{"formula": "Si3N4 in non-crystalline form", "case": "reaction Si-N + NH3 → Si-NH2 + H-N of one molecule with one Si-N bond, at one 1.74 Å bond picked as typical, with the attacked Si bonded to 4 N, and the leaving N to 3 Si at angles of 109° and 130° to the bond", "xc": "r²SCAN on r²SCAN+rVV10 geometries", "remark": "barely checked against measurements; a learned potential made the glass; probably about 0.2 eV too low, to judge by coupled cluster on molecules; the attacked bond doesn't fully break; a higher saddle may lie on the way", "energy of the activated complex relative to the free gas and the bare glass [eV]": 3.03}
{"formula": "clean (100) surface of TiN", "case": "reaction MoO2Br2 → MoO2Br2* (between the inhibitors) at a full inhibitor layer of aniline (bound by aniline → C6H6N* + ½ H2; 4.5 per nm²), 1.78 nm² cell", "xc": "rev-vdW-DF2//r²SCAN+rVV10", "remark": "not checked against measurements; the top may be a constrained point on the way into the layer", "saddle-point energy relative to the isolated reactants [eV]": 0.62}